{"compound": "SrCaGe₂N₄", "space_group": "I-4, no. 82", "method": "DFT-r2SCAN", "frequency of the strongest Raman-active phonon [cm-1]": 513, "percentage share of the strongest Raman line in the spectrum's area": 55, "Raman scattering efficiency of the most intense mode [×10⁻⁹ per cm per sr]": 290, "Raman efficiency (total) [×10⁻⁹ per cm per sr]": 530, "⟨ε∞⟩": 5.25}